Formula & Space group & System & Theory & Remark & Result \\
\hline
MgNiIn & Fddd & - & PBEsol & - & V/N 16.9 A^3/atom \\
LiSn₁₅Te₁₆ & No. 229 & non-spin-polarized & r2SCAN+rVV10 & - & density 6.38 g/cm3; cohesive energy (E_coh) 3.25 eV atom⁻¹; density of states at the Fermi level 0.235 per eV per atom \\
RbTaO3 & R3m & - & r2SCAN & - & density 7.88 g/cm3; cohesive energy (E_coh) 6.25 eV atom⁻¹ \\
Zr₃GeSi(001) slab & No. 65 & - & r2SCAN & on the Zr side of (001), with the saddle 0.94 eV below the gas & r2SCAN H₂O(g) dissociative chemisorption barrier 0.00 eV \\